Sc2HfO5 [Cmcm] by hybrid DFT (HSE06) -> calculated least direct gap 6.69 eV, calculated band gap with spin-orbit coupling 6.58 eV
Ga16W2O24Se3S [Pm] by HSE06+D3 -> calculated least direct gap 2.13 eV, density 6.68 g/cm³
Ca2CdTe3 [P-3m1] by DFT (r2SCAN) -> calculated least direct gap 2.05 eV
Ca2Bi2TeI2 [R-3m] by HSE06+D3 -> calculated least direct gap 0.95 eV, density 5.94 g/cm³, energy above competing phases 60 meV/atom
K3HTe [Pm-3m] by hybrid DFT (HSE06) -> calculated least direct gap 4.00 eV
HfAs2Se2 [R-3m] by hybrid DFT (HSE06) -> calculated least direct gap 1.17 eV
VSbO5 [C2/c] by r2SCAN+rVV10 -> calculated least direct gap 2.36 eV
RuAsTe [P21/c] by hybrid DFT (HSE06) -> calculated least direct gap 1.15 eV
Zn2TeS [Cm] by hybrid DFT (HSE06) -> calculated least direct gap 2.16 eV
CsLuHgTe3 [Cmcm] by HSEsol -> calculated least direct gap 1.61 eV, calculated band gap with spin-orbit coupling 1.34 eV, density 6.91 g/cm³, energy above competing phases -12 meV/atom
Ge5Te6 [Cc] by hybrid DFT (HSE06) -> calculated least direct gap 0.59 eV
CuB4As3S2 [I-4m2] by hybrid DFT (HSE06) -> calculated least direct gap 1.18 eV
GaGeNbO6 [I-4] by DFT (r2SCAN) -> calculated least direct gap 2.36 eV
Ba3HfNb4O15 [P4bm] by hybrid DFT (HSE06) -> calculated least direct gap 3.68 eV, calculated band gap with spin-orbit coupling 3.65 eV
K4Sr28Sn11Bi28 [P23] by hybrid DFT (HSE06) -> calculated least direct gap 0.78 eV
CaSm2Se4 [I-42d] by HSEsol (remark: 4f levels left out) -> calculated least direct gap 2.39 eV, calculated band gap with spin-orbit coupling 2.22 eV
TlGaO3 [P63/mmc] by hybrid DFT (HSE06) -> calculated least direct gap 1.92 eV
TmRhTe [F-43m] by hybrid DFT (HSE06) (remark: 4f levels left out) -> calculated least direct gap 0.57 eV
NaCuSnGeTe3 [P6_3mc] by HSEsol -> calculated least direct gap 1.34 eV, calculated band gap with spin-orbit coupling 1.10 eV, density 5.81 g/cm³, energy above competing phases 53 meV/atom
orthorhombic LuGaO3 by hybrid DFT (HSE06) -> calculated least direct gap 5.74 eV, calculated band gap with spin-orbit coupling 5.71 eV
MgZnS2 [R3m] by hybrid DFT (HSE06) -> calculated least direct gap 3.58 eV, density 2.99 g/cm³, energy above competing phases 24 meV/atom
Co3RhSn3Ge3Te6 [R3] by hybrid DFT (HSE06) -> calculated least direct gap 0.86 eV
Rb3MoN3 [C2/m] by hybrid DFT (HSE06) -> calculated least direct gap 2.44 eV, density 4.14 g/cm³
LiZr2RhIrCuSn2 [R3m] by hybrid DFT (HSE06) -> calculated least direct gap 1.05 eV